Within r²SCAN, SiO₂ (silica) [I4̄2d, tetragonal] is found to have an energy above the hull (EAH) of 6 meV per atom, a cohesion energy of 6.47 eV/atom and a crystallographic density D_x of 2.23 g/cm^3. When SiO2 (amorphous, silica glass) is measured, the cohesive energy is 6.42 eV per atom (mean atomisation enthalpy). When SiO2 (phase not stated) is measured, the density is 2.65 g/cm³ (crystalline).
Within r²SCAN, Rh₆Ti₂B [Fm3̄m, cubic] is found to have a phonon free energy F_ph(50 K) of 42 meV per atom, a phonon free energy F_ph(100 K) of 40 meV per atom, a phonon free energy F_ph(200 K) of 25 meV per atom, a phonon free energy F_ph(298 K) of 1 meV per atom, a phonon free energy F_ph(600 K) of -116 meV per atom and a phonon free energy F_ph(1000 K) of -328 meV per atom.
Within r²SCAN, CrSiAsO [Pmc2₁, orthorhombic] (T/K = 600) is found to have a 50% thermal conductivity accumulation frequency at 100 nm grain size of 68 1/cm and a 90% thermal conductivity accumulation frequency at 100 nm grain size of 199 1/cm.
SrAl₂Si₂O₈ (strontium aluminosilicate) [P3̄c1, trigonal] was studied in r²SCAN, where its phonon cut-off frequency ν_max equals 1270 1/cm, its centroid of the phonon DOS equals 493 1/cm, its θ_D (from mean phonon frequency) equals 945 K, its widest gap in the phonon density of states equals 100 1/cm, its ZPVE equals 91.6 meV per atom and its heat capacity per unit mass at constant volume and 298 K equals 0.640 kJ/(kg K).